Computed values

1. ZrGeTe4 (Cmc2_1), nanosheet, N = 2 layers: vdW-DF2 ionization potential 4.9 eV
2. Al3P2As, (100) thin film, film thickness ~8 Å, {110}-oriented with respect to the parent cubic axes, Sb in place of the outermost As: HSE06 ionization potential 6.0 eV
3. ordered Sn0.5Ge0.5Se2, nanosheet: LDA ionization potential 6.0 eV
4. HfNF (P-1), (001) surface plane, slab thickness = 15.9 Å: PBE ionization potential 5.4 eV
5. cubic thallium(I) iodide, (110) surface plane, slab thickness = 11.9 Å: LDA ionization potential 5.7 eV [experimental value: TlI (Cmcm): ionisation energy = 5.6 eV (p-type)]
6. Ti2N2ClBr (Pmm2), sheet, 3 layers: r2SCAN+rVV10 (remark: doubtful) ionization potential 5.7 eV
7. LiNbO3-type ZnGeO3 (R3c), (11-20) surface, 10.2 Å film: HSE06@PBE ionization potential 8.4 eV
8. ordered GaP0.5As0.25Sb0.25 (R3m), (11-20) surface plane, slab thickness = 8.1 Å: PBE+D3 ionization potential 4.9 eV